Computed values

## B1 Cd1 Li1 O3(001) (P-1), 5.5 Å slab
DFT-HSE06 results
VBM depth below vacuum: 6.88 eV

## Ca1 La2 Zn3 (P4/mmm)
TASK results
electronic density of states near the Fermi level (within about 0.4 eV): 0.680 states/eV per atom

## SrTa2O6 (C2/m), (010) surface, 3.9 Å film
r2SCAN+rVV10 results
CBM depth below vacuum: 3.46 eV

## W(311) (Pm-3n), 5.1 Å slab
DFT-PBEsol results
specific surface energy: 3.85 J/m2
experiment: W (bcc, Im-3m): mean surface energy = 2.8 J/m²

## CaF2-type NiSi$_{2}$, platinum-for-silicon substitution (PtSi), 1 out of 32
OFR2 results
remark: doubtful
electronic density of states near the Fermi level (within about 0.4 eV): 0.264 states/eV per atom

## Ag1 Co1 F4(010) (Cmmm), 3.6 Å slab
DFT-HSE06 results
remark: not the ground state
mean nearest-neighbour (NN) spacing: 1.997 Å
film thickness (nucleus to nucleus): 2.428 Å
closest atom–atom distance: 1.880 Å

## NpAsS (P4/nmm), (100) surface, 5.7 Å film
SOGGA results
net magnetic moment μ: 1.11 μ_B/atom

## Ca1 Cl2 S1 Sr1 (P2/m)
r2SCAN+D4 results
average electron effective mass: 0.73 m_0

## Au4 Ca3 Ge2(110) (C2/m), 8.2 Å slab
optB88-vdW results
remark: doubtful: it includes the strain energy of another functional's geometry
specific surface energy: 1.06 J/m2

## HfSc5Rh4In6 (Amm2)
OFR2 results
remark: doubtful: it includes the strain energy of another functional's geometry
heat of formation: -0.70 eV atom⁻¹

## ordered Mo$_{0.25}$W$_{0.75}$Pt$_{2}$ (Immm)
EAM (force field) results
G$_{Hill}$: 49.75 GPa
Hill-averaged Young's modulus: 138.6 GPa
highest Γ-point phonon frequency of the simulation cell: 205.9 cm⁻¹
E$_{mix}$ (ref. MoPt$_{2}$ and WPt$_{2}$, both P6/mmm): -1.756 meV per atom
isotropic Poisson ratio (VRH): 0.393
speed of sound (longitudinal, polycrystalline): 3.893 km s⁻¹

## F6 Pd1 Sr1(11-20) (R-3m), 14.5 Å slab
DFT-PBEsol results
VBM depth below vacuum: 8.41 eV